First-principles data

r²SCAN run on monoclinic Cs3HSe2O8 (space group C2/m) finished: E_f = -1.39 eV atom⁻¹
r²SCAN run on BaMgSi (space group P4/nmm) finished: E_f = -0.48 eV atom⁻¹
r²SCAN run on monoclinic SrNp4O12 (space group C2/m) finished: E_f = -3.16 eV atom⁻¹
r²SCAN+rVV10 run on monoclinic Li2ThCl8 (space group C2/m) finished: E_f = -1.87 eV atom⁻¹
r²SCAN run on cubic WMnCo2 (space group Fm-3m) finished: E_f = -0.07 eV atom⁻¹
r²SCAN run on orthorhombic CuPtS2 (space group Pmna) finished: E_f = -0.39 eV atom⁻¹
r²SCAN+U run on cubic Be3Mn4Si3O12Te (space group P-43n) finished: E_f = -2.65 eV atom⁻¹
r²SCAN run on tetragonal La2NiPd4Sb3 (space group P-4m2) finished: E_f = -0.84 eV atom⁻¹
r²SCAN+U+rVV10 run on triclinic Ag6CuCl12 (space group P-1) finished: E_f = -0.55 eV atom⁻¹
r²SCAN run on Rh5AgZn6 (space group Immm) finished: E_f = -0.41 eV atom⁻¹
r²SCAN run on orthorhombic CuAu2Zn6 (space group Immm) finished: E_f = -0.11 eV atom⁻¹
r²SCAN+rVV10 run on triclinic PtS6Cl2 (space group P-1) finished: E_f = -0.23 eV atom⁻¹